According to r2SCAN+rVV10, NaSr₂La₅Zn₁₆Al₈ (space group P4/mmm, No. 123) has a mean surface energy of the equilibrium shape of 0.67 J/m², a share of the equilibrium shape on its main form of face of 61 %, a flatness of the equilibrium shape of 3.37, an elongation of the equilibrium shape of 1, a sphericity of the equilibrium shape of 0.73 and a formation energy of a 5 nm particle of -0.249 eV per atom.
At the r2SCAN+rVV10 level, CsCu₄As₂ (space group R3̄m, No. 166) shows a mean surface energy of the equilibrium shape of 0.72 J/m², a share of the equilibrium shape on its main form of face of 29 %, a flatness of the equilibrium shape of 1.4, an elongation of the equilibrium shape of 1, a sphericity of the equilibrium shape of 0.93 and a formation energy of a 5 nm particle of -0.105 eV per atom.
At the r2SCAN+rVV10 level, La₂Ga₂I (space group P6₃/mmc, No. 194) shows a mean surface energy of the equilibrium shape of 0.83 J/m², a share of the equilibrium shape on its main form of face of 43 %, a flatness of the equilibrium shape of 1.52, an elongation of the equilibrium shape of 1, a sphericity of the equilibrium shape of 0.93 and a formation energy of a 5 nm particle of -0.903 eV per atom.
At the r2SCAN level, Sc4C2SbF2 (space group P63/mmc) shows a mean surface energy of the equilibrium shape of 0.37 J/m², a share of the equilibrium shape on its main form of face of 77 %, a flatness of the equilibrium shape of 6.28, an elongation of the equilibrium shape of 1, a sphericity of the equilibrium shape of 0.55 and a formation energy of a 5 nm particle of -1.804 eV per atom.
According to r2SCAN, YNbO₄ (yttrium niobate) (space group I4₁/amd, No. 141) has a mean surface energy of the equilibrium shape of 0.76 J/m², a flatness of the equilibrium shape of 1, an elongation of the equilibrium shape of 1.37 and a formation energy of a 5 nm particle of -3.254 eV per atom.
At the r2SCAN level, Mg₅Ti₂Nb₂C₃O₆ (space group P3̄m1, No. 164) shows a mean surface energy of the equilibrium shape of 1.28 J/m², a share of the equilibrium shape on its main form of face of 100 %, a flatness of the equilibrium shape of 1, an elongation of the equilibrium shape of 1, a sphericity of the equilibrium shape of 0.81 and a formation energy of a 5 nm particle of -2.089 eV per atom.
According to r2SCAN, CsTi₃O₆ (space group C2/m, No. 12) has a mean surface energy of the equilibrium shape of 0.53 J/m², a share of the equilibrium shape on its main form of face of 39 %, a flatness of the equilibrium shape of 2.08, an elongation of the equilibrium shape of 1.44, a sphericity of the equilibrium shape of 0.79 and a formation energy of a 5 nm particle of -3.055 eV per atom.
At the r2SCAN level, rutile CrO2 (space group P42/mnm) (face: (0 0 1)) shows a mean surface energy of the equilibrium shape of 1.13 J/m², a share of the equilibrium shape on its main form of face of 45 %, a flatness of the equilibrium shape of 1, an elongation of the equilibrium shape of 1.19, a sphericity of the equilibrium shape of 0.93 and a formation energy of a 5 nm particle of -2.099 eV per atom.
According to r2SCAN, RbW30Mo12Bi4 (space group P4/mmm) has a mean surface energy of the equilibrium shape of 0.65 J/m², a share of the equilibrium shape on its main form of face of 83 %, a flatness of the equilibrium shape of 9.47, an elongation of the equilibrium shape of 1 and a sphericity of the equilibrium shape of 0.45.
At the r2SCAN+rVV10 level, CsSn7Se8S6 (space group P-3) shows a mean surface energy of the equilibrium shape of 0.18 J/m², a share of the equilibrium shape on its main form of face of 56 %, a flatness of the equilibrium shape of 3.45, an elongation of the equilibrium shape of 1 and a formation energy of a 5 nm particle of -0.463 eV per atom.
According to r2SCAN, YBO₃ (yttrium borate) (space group R3̄c, No. 167) has a mean surface energy of the equilibrium shape of 0.98 J/m², a share of the equilibrium shape on its main form of face of 77 %, a flatness of the equilibrium shape of 1.26, an elongation of the equilibrium shape of 1, a sphericity of the equilibrium shape of 0.87 and a formation energy of a 5 nm particle of -3.244 eV per atom.
At the r2SCAN level, MoPt2-type WPt₂ shows a mean surface energy of the equilibrium shape of 2.46 J/m², a share of the equilibrium shape on its main form of face of 41 %, a flatness of the equilibrium shape of 1.12, an elongation of the equilibrium shape of 1.01, a sphericity of the equilibrium shape of 0.92 and a formation energy of a 5 nm particle of -0.043 eV per atom.
According to r2SCAN, CaAs₂O₄ (space group P4₂/mbc, No. 135) (remark: with most of the surface rearranged) has a mean surface energy of the equilibrium shape of 0.25 J/m², a share of the equilibrium shape on its main form of face of 98 %, a flatness of the equilibrium shape of 1.07, an elongation of the equilibrium shape of 1, a sphericity of the equilibrium shape of 0.86 and a formation energy of a 5 nm particle of -1.821 eV per atom.
As measured, ZrO2 (tetragonal, P42/nmc) has a mean surface energy of 0.9 J/m² (powder, nanostructure, surface enthalpy, nanocrystalline, area from XRD crystallite size, oxide melt solution calorimetry). At the r2SCAN level, tetragonal zirconium dioxide shows a mean surface energy of the equilibrium shape of 1.28 J/m², a flatness of the equilibrium shape of 1.08, an elongation of the equilibrium shape of 1, a sphericity of the equilibrium shape of 0.90 and a formation energy of a 5 nm particle of -3.594 eV per atom.
At the r2SCAN+rVV10 level, Cs₉Sc₂₀S₃₂ (space group P3̄m1, No. 164) shows a mean surface energy of the equilibrium shape of 0.32 J/m², a share of the equilibrium shape on its main form of face of 57 %, a flatness of the equilibrium shape of 3.23, an elongation of the equilibrium shape of 1, a sphericity of the equilibrium shape of 0.70 and a formation energy of a 5 nm particle of -1.982 eV per atom.
At the r2SCAN+rVV10 level, Ta₈W (space group P3̄1m, No. 162) shows a mean surface energy of the equilibrium shape of 3.03 J/m², a share of the equilibrium shape on its main form of face of 39 %, a flatness of the equilibrium shape of 1, an elongation of the equilibrium shape of 1.01, a sphericity of the equilibrium shape of 0.95 and a formation energy of a 5 nm particle of 0.403 eV per atom.